H-terminated Si(001)-(2×1) with a nearby top-layer Sb atom (one atom, nearest equivalent site not bonded to the reaction site), reaction H* + H* → H2(g) (recombinative desorption) at the two atoms of one dimer (Si-H and Si-H), Sb with no H attached, in-plane cell area 2.36 nm2 | transition-state theory on r²SCAN+rVV10 (remark: this method missed its lab check on barriers) | log10(k/s⁻¹) at 400 °C: -6.2 | log10(k/s⁻¹) at 600 °C: -1.7 | log10(k/s⁻¹) at 800 °C: 1.2 | log10(k/s⁻¹) at 1000 °C: 3.1
surface reaction Ni(CH2CHCH2)2* + H* ⟶ Ni(CH2CHCH2)* + CH3CHCH2* on the Al/Ni-terminated NiAl(110) slab | optB88-vdW//rev-vdW-DF2 (remark: this method puts whole depositions too far uphill) | reaction energy for separately adsorbed reactants and products: -0.67 eV
a-Al2O3 on ZnO(11-20), Al atom (bonded to 4 O at 1.77 to 1.81 Å; 5.6 Å into the amorphous Al2O3 from the interface) in a stack | HSE06 ΔSCF (remark: atoms' shifts narrowly missed their lab check; one small model of the interface; the frozen core made Al's shifts 12% off in test molecules) | Al 2p chemical shift from the average binding energy in the bulk-like region of the amorphous Al2O3: 0.36 eV
free-standing HfO2 slab (parent phase: tetragonal P42/nmc, orientation: (101), cation layers: 4), bare slab, Miller indices for a 3.6 × 3.6 × 5.2 Å cell | r²SCAN+rVV10 (remark: this method missed its lab check) | (d_1,2 − d_bulk)/d_bulk for cation planes numbered from the surface (mean over both sides of the slab): -2.0 % | (d_2,3 − d_bulk)/d_bulk for cation planes numbered from the surface (mean over both sides of the slab): -0.3 %
gas-phase dissociation Hf(CH2tBu)Cl3⁺ (rearranged) → Hf(CH2tBu)Cl2 + Cl⁺ | ωB97M-V//ωB97X-D3(BJ) (remark: not checked against measurements) | dissociation energy (T = 0 K): 9.58 eV
elementary step CH2C(O)CHC(CH)O* + O* → CH2C(O)CHC(C)O* + OH* on Mo(111) | RPBE//rev-vdW-DF2 | E_act vs. separately adsorbed reactants: 1.11 eV
W in place of one Si atom 0.6 Å below the Si-terminated hexagonal MoSi2(10-11) surface | r²SCAN+rVV10 on rescaled rev-vdW-DF2 geometries (remark: the same calculation in rev-vdW-DF2 missed its lab check on pure metals) | energy to replace one silicon atom with tungsten using the elemental solids as reservoirs: 2.27 eV | E_seg (vs. equivalent site 4.5 Å deep, negative when this site is preferred): -0.38 eV
RuO4 + CH3OH → RuO2(OHCH2O)(OH) addition transition state in the gas phase, singlet PES | ωB97X-D3(BJ) (remark: spin-contaminated) | magnitude of the imaginary vibrational frequency: 1224 cm^-1 | Hirshfeld charge of the first reactant fragment: -0.23 e | magnitude of the net spin population on the first reactant's atoms: 0.47